Simulation summary

Within ωB97X-D3(BJ), gaseous NH2I⁺ (doublet, cation of: iodoamine) is found to have a harmonic frequency ω_1 (of 6 modes, lowest first) of 464 cm-1, a harmonic frequency ω_2 (of 6 modes, lowest first) of 757 cm-1, a harmonic frequency ω_3 (of 6 modes, lowest first) of 936 cm-1, a harmonic frequency ω_4 (of 6 modes, lowest first) of 1569 cm-1, a harmonic frequency ω_5 (of 6 modes, lowest first) of 3514 cm-1 and a harmonic frequency ω_6 (of 6 modes, lowest first) of 3648 cm-1. C on O's site next to Ti on Hf's site in monoclinic HfO2 in P21/c (charge +4, at a 3-fold site of O, C1 symmetry, local vibrational mode: the highest of 3, mainly a stretch of O-C) was studied in RPBE at r2SCAN's lattice (remark: its lab check passed, but had no case like this), where its harmonic vibrational frequency equals 1319 cm-1.